Simulation summary

Q: What does HSE06+D3 give for ordered Mg0.5Cd0.5I2 in P2/m?
A: The mean interlayer distance is 7.101 Å.

Task: estimate the r2SCAN+rVV10 result for a (100)-oriented surface of Fr2Na3Br5 in C2/m (13.2 Å thick layer).
Answer: E_vac − E_CBM 1.48 eV

Task: estimate the MACE-MPA-0 (machine-learned potential) result for a (110)-oriented surface of HfCrRuAl in F-43m (6.6 Å thick layer).
Answer: E_surf 1.79 J m-2

Q: What does DFT (r2SCAN) give for TiAg5 in P4/mmm?
A: The N(E) within ~0.4 eV of E_F is 0.625 states/eV per atom, the Voigt–Reuss–Hill shear modulus is 30.09 GPa, the Hill Young's modulus E_H is 82.67 GPa, the C11 is 151.4 GPa, the C12 is 77.09 GPa and the C13 is 97.76 GPa.

Q: What does r2SCAN+rVV10 give for Ni2Cu7 in P-62m?
A: The N(E) within ~0.4 eV of E_F is 0.635 states/eV per atom.

Q: What does HSE12s give for a freestanding sheet of At in Cmce (4-layer)?
A: The calculated direct gap E_g,dir is 1.601 eV.

Task: estimate the r2SCAN+rVV10 result for an iridium substitutional on titanium in LN-type ZnTiO3 (1 out of 8).
Answer: energy of substitution 8.24 eV

Q: What does DFT (r2SCAN) give for a (110)-oriented surface of FeN4 in P-1 (5.3 Å thick layer)?
A: The average nearest-neighbor distance is 1.417 Å, the film thickness t from the outermost nuclear positions is 4.605 Å and the minimum distance between any two atoms is 1.262 Å.

Q: What does hybrid DFT (HSE06) give for a neutral silicon-site vacancy (site 1 of 2) in SrSi2 in R-3m (Si-rich limit, 24-atom supercell) (remark: doubtful: it includes the strain energy of another functional's geometry)?
A: The formation enthalpy is 2.44 eV.

Q: What does rigid-ion Morse (force field) give for Ba3Sr2CaO6 in P-62m?
A: The volume per atom is 18.2 A^3/atom.

Q: What does EAM (force field) give for MgNi5 in Cmmm?
A: The volume per atom is 13.2 A^3/atom.

Task: estimate the hybrid DFT (HSE06) result for the (110) surface of ZnCN2 in I-42d (6.2 Å film) (remark: doubtful: the cells may differ in a second way, such as a distortion that only some of them made, so their differences needn't come from the stated change).
Answer: calculated direct gap E_g,dir 5.316 eV